First-principles data

At the r²SCAN+D3(BJ) level, Li2TaNbO6 (space group P1, #1) (remark: doubtful) shows a m_h* (harmonic average over directions) of 1.582 m_0.

At the PBEsol level, cubic perovskite YAlO3 shows a m_h* (harmonic average over directions) of 0.729 m_0, a VRH shear modulus G of 147.0 GPa, an isotropic Young's modulus in the Voigt–Reuss–Hill (VRH) scheme of 358.7 GPa, an elastic tensor component C11 of 398.7 GPa and an elastic tensor component C12 of 121.0 GPa.

At the r2SCAN level, MgMn2Hg2Te5 (space group Imm2, #44) (remark: not the ground state) shows a m_h* (harmonic average over directions) of 0.257 m_0 and a largest atomic spin magnetic moment of 4.567 μB.

At the r2SCAN level, LiMgBO3 (space group P-1, #2) shows a m_h* (harmonic average over directions) of 2.408 m_0.

At the r2SCAN level, Sr2ScNbO6 (space group Fm-3m, #225) (remark: doubtful) shows a m_h* (harmonic average over directions) of 1.303 m_0.

At the PBEsol level, AlNbO4 (space group F-43m, #216) (remark: doubtful) shows a m_h* (harmonic average over directions) of 2.318 m_0.

At the WC level, BeZnTe2 (space group Pmn21) shows a m_h* (harmonic average over directions) of 0.284 m_0.

According to PBEsol, CdZn4O5 (space group I-4m2, #119) (remark: doubtful: the gap is so narrow that the bands may be inverted) has a m_h* (harmonic average over directions) of 0.180 m_0.

According to PBEsol, InGa2Al2Sb5 (space group I-4m2, #119) (remark: doubtful: the gap is so narrow that the bands may be inverted) has a m_h* (harmonic average over directions) of 0.063 m_0.

According to rev-vdW-DF2, SnPbS4 (space group P2_1/c, #14) (remark: doubtful: the gap is so narrow that the bands may be inverted) has a m_h* (harmonic average over directions) of 0.184 m_0.

At the PBEsol level, Al4BAs3Sb2 (space group Cm, #8) (remark: doubtful) shows a m_h* (harmonic average over directions) of 0.218 m_0.

At the PBEsol level, NbSbP2O10 (space group P4mm, #99) (remark: doubtful) shows a m_h* (harmonic average over directions) of 2.018 m_0.

According to r2SCAN, GaAl2B2N5 (space group R3m, #160) has a m_h* (harmonic average over directions) of 0.830 m_0.

According to r2SCAN, CsRbH2I4 (space group I422) (remark: doubtful) has a m_h* (harmonic average over directions) of 0.943 m_0.

At the SCAN+rVV10 level, Ga7P5As2 (space group R3m) shows a m_h* (harmonic average over directions) of 0.221 m_0.

According to r²SCAN-L, CdAl2Te2Se2 (space group C2, #5) (remark: doubtful) has a m_h* (harmonic average over directions) of 0.442 m_0.